Calculated properties

| formula | space group | case | functional | remark | result |
|---|---|---|---|---|---|
| (2×1)-reconstructed Si(100) surface with each dimer atom capped by a single H | - | band of the rock of CH3 bonded to C (mixed with the C-C stretch of CH2 bonded to C and Si; C-C stretch of CH3 bonded to C; the 2nd highest in wavenumber of 3 such; one mode per cell) at the reacting site after the step Si-H* + Si(nPr)Cl3 → Si-Si(nPr)Cl2* + HCl, cell area 1.2 nm² | r2SCAN+rVV10 | not checked against measurements; this method's intensities are noisy on Si and Ge, and weak ones by twofold or more; the product may have lower forms | integrated IR absorption intensity per cell, polarised along the surface normal 0.6 km/mol |
| HMe-amd adsorbed on Al-terminated RuAl(100) | - | HMe-amd: N,N'-dimethylacetamidine | optB88-vdW//rev-vdW-DF2 | the same calculation in rev-vdW-DF2 missed its lab check | adsorption energy, with more negative values meaning stronger binding -2.10 eV; ΔE_form with CH4, NH3 and H2 gases as the energy reference 2.39 eV |
| gas-phase ligand exchange TiCpCl3 + AlH3 → TiHCpCl2 + AlH2Cl | - | - | CCSD(T)//ωB97X-D3(BJ) | not checked against measurements; its basis overbinds saddles with such heavy atoms, so the barrier is probably too low | 298 K enthalpy of the transition structure for elementary step 2 of 2 on the singlet PES relative to infinitely separated reactants -74.3 kJ/mol |
| a 5-layer stack of MoS2 in AbA BaB CbC BcB CbC stacking | - | sites lettered from the bottom, anions in capitals | HSE06 on r2SCAN+rVV10 geometries | not checked against measurements | computed bandgap energy 1.5 eV |
| gaseous Cu(acac)(NCMe) | - | name: (acetonitrile)(acetylacetonato)copper | r2SCAN-D4//ωB97X-D3(BJ) | not checked against measurements; the double hybrid and the other functionals disagree | vertical ionization energy 6.61 eV; adiabatic ionization potential 6.31 eV |
| wurtzite AlN | - | hydrogen-vacancy pair (H(i)–V(Al)), charge -1, spin 1/2, about Cs symmetry, nucleus: N with 4 Al at 1.89 to 1.90 Å, 2.88 Å from the atom with the most spin | PBEsol on HSE06 geometries | - | ¹⁴N isotropic hyperfine coupling constant 2.79 MHz; ¹⁴N anisotropic hyperfine constant b (A∥ = a + 2b) 2.19 MHz; integrated spin magnetization in the atom's Voronoi volume 0.041 electrons |
| cleavage of the Si–Ge bond by HF in water for the SiH2(OH)-GeH3 cluster model of SiGe | - | 3 additional explicit water molecules, 1 M etchant, associative mechanism | ωB97M-V/SMD//B3LYP-D4 | this method missed its lab check | electronic energy change from the isolated reactants to the product complex -130.5 kJ/mol |
| parallel-stacked bilayer MoSe2 along the AbA BcB → AbA CaC sliding path | - | biaxial strain of -1%, stacking sequence read from the bottom up, capital letters denote anions | LDA | not checked against measurements; the LDA lacks long-range dispersion | interlayer adhesion energy 12.82 meV/Å^2 |
| Ne–Sc pair (neutral atoms, isolated) | - | state: lowest found, ratio: interaction energy / unscreened nuclear repulsion energy | scalar-relativistic r2SCAN | not checked against measurements | screening function at an interatomic distance of 1.5 Å 0.00274; screening function at an interatomic distance of 1.6 Å 0.00185; screening function at an interatomic distance of 1.8 Å 0.000869; screening function at an interatomic distance of 2 Å 0.000464; screening function at an interatomic distance of 2.2 Å 0.000298; screening function at an interatomic distance of 2.4 Å 0.000198 |
| a-Al2O3 with an OH site density of 7.2 sites/nm² | - | reaction Hthd → thd* + H* (by O-H scission; Hthd = 2,2,6,6-tetramethyl-3,5-heptanedione (enol)), 2.22 nm² supercell | ωB97M-V//r2SCAN+rVV10 | not checked against measurements; one patch of a glass that a learned potential made; the slab has a lower form | reaction energy with the products still adsorbed, referenced to the separated reactants -0.64 eV |
| gaseous NiCp | - | name: (cyclopentadienyl)nickel | ωB97M-V//ωB97X-D3(BJ) | not checked against measurements; a ground state's spin is unsure | adiabatic EA 0.61 eV; E(neutral) − E(anion) at the anion's equilibrium geometry 0.71 eV |
| CCC adsorbed on Al-terminated γ-TiAl(110) | - | - | rev-vdW-DF2 | this method missed its lab check | energy of formation from CH4(g) and H2(g) 3.64 eV |
| cristobalite-like GeSe2 | I-42d | P on Ge's site, with the pure elements as reservoirs | HSE06 | not checked against measurements | midgap formation energy 1.24 eV; favored charge state for the Fermi level at the gap center 1 e; formation energy at the VBM for charge state +1 0.01 eV; formation energy at the VBM for charge state -1 3.25 eV |
| one Fe atom on free-standing graphene with a divacancy whose 4 rim atoms each carry one H | - | at the transition state for passing through | r2SCAN+rVV10 | - | deformation energy of the sheet 1.55 eV |
| perovskite SrTiO3 with 2 Sc for Ti and 1 O vacancy in 4 formula units | - | lowest arrangement found, stress-free, space group Cm | PBEsol | not checked against measurements | lowest non-acoustic phonon frequency at the gamma point (19-atom cell, LO-TO splitting omitted) 70 1/cm; Gamma-point frequency of the top optical branch (19-atom cell, nonanalytic term omitted) 813 1/cm |
| PtSi | Pnma | randomly placed Si vacancies, 12.0 per 100 lattice sites, or 24% of the Si sites, atoms at rest, averaged over directions | LDA + Kubo-Greenwood on PBEsol geometries | not checked against measurements; the perfect host distorts too; part may come from the host's own distortion; a cell changed shape, which a film might not allow | residual electrical resistivity 157 μΩ-cm; residual electrical resistivity normalized by defect concentration 13 μΩ cm per % of sites |
| hydroxylated monoclinic HfO2(-111) with 2.3 terminal and 2.3 bridging OH/nm² | - | reaction O-H* + SiMe2(NMe2)2 → O-SiMe2(NMe2)* + HNMe2 (first ligand exchange), 1.31 nm² surface cell | RPBE//r2SCAN+rVV10 | r2SCAN+rVV10 missed its lab check on barriers; a higher saddle may lie on the way; a lower path may exist; the barrier may be largely the molecule's release from another site | energy barrier measured from the adsorbed state 0.47 eV; apparent activation energy (TS relative to the separated reactants) 1.24 eV; maximum uphill energy along the full pathway through desorption, from any state to any later one 1.29 eV |
| the reaction AlI3* → AlI2* + I* on Cu(111) | - | - | optB88-vdW//rev-vdW-DF2 | the same calculation in rev-vdW-DF2 missed its lab check; it probably has a faster way to split | activation energy from the adsorbed reactant 0.09 eV; apparent activation energy relative to the gas-phase reactant -2.25 eV |
| otherwise H-covered Si(001)-2×1 | - | reaction Cl* + H* → HCl(g) (recombinative desorption) at facing atoms of two dimer rows (Si-Cl and Ge-H), 2.36 nm² cell | r2SCAN+rVV10 | not checked against measurements; a state with two lone dangling bonds may have a lower, spin-polarized form | reaction energy ΔEr to the isolated products 2.90 eV |
| Pd–Ag pair (neutral atoms, isolated) | - | lowest-energy electronic solution found, vs. two non-interacting atoms | scalar-relativistic PBE0 | not checked against measurements | two-body interaction energy at 0.35 Å separation 8483.8 eV; two-body interaction energy at 0.4 Å separation 5819.9 eV; two-body interaction energy at 0.45 Å separation 4170.6 eV; two-body interaction energy at 0.5 Å separation 3089.0 eV; two-body interaction energy at 0.6 Å separation 1762.0 eV; two-body interaction energy at 0.7 Å separation 1006.6 eV |
| aqueous species Si(SiH3)2(OH)–SiH3 | - | reactant state, dash marks the bond to be attacked | ωB97M-V/SMD//B3LYP-D4 | - | WBI of the Si–Si bond to the leaving group 0.95; charge of the central Si in Knizia's intrinsic atomic orbital scheme 0.52 e; q_IAO(leaving Si) 0.36 e; HOMO energy -9.275 eV; LUMO eigenvalue (state may have diffuse character) 0.667 eV |
| transition state of the gas-phase reaction CoCp(CO)2 + SiCl(OSiH3)3 → CoCl(CO)2 + Si(OSiH3)3(cyclo[CHCHCHCHCH]) | - | singlet path; second reactant: a molecular model of a chloride; surface modeled: silica | ωB97X-D3(BJ) | - | interatomic distance R(Co-C) of the cleaving bond 2.07 Å; bond order (Mayer) of the Co–C bond undergoing cleavage 2.12; interatomic distance R(Si-Cl) of the cleaving bond 2.75 Å; bond order (Mayer) of the Si–Cl bond undergoing cleavage 0.34; distance between the Co and Cl atoms of the bond being made 3.19 Å; Mayer's bond order for the nascent cobalt-chlorine bond 0.09 |
| polar orthorhombic Hf0.5Zr0.5O2 (space group 29) with a cation-site Ge fraction of 6.25% | - | (001) film, in-plane biaxial strain -1%, a single quasi-random Hf15Zr15Ge2O64 configuration | r2SCAN+rVV10 | - | cell volume normalized per cation site 32.97 Å3; mean polar shift of the anions from ideal fluorite positions 0.253 Å; average biaxial film stress σf (compressive negative) -4.3 GPa |
| Lu5Pt3 | #193 | structure optimized with r2SCAN | r2SCAN | - | ballistic conductance per unit area across the (0001) plane 0.515 ×10¹⁵ S/m²; ballistic conductance per unit area across the (10-10) plane 0.335 ×10¹⁵ S/m²; ballistic conductance per unit area across the (11-20) plane 0.337 ×10¹⁵ S/m²; ballistic conductance per unit area across the (10-11) plane 0.455 ×10¹⁵ S/m² |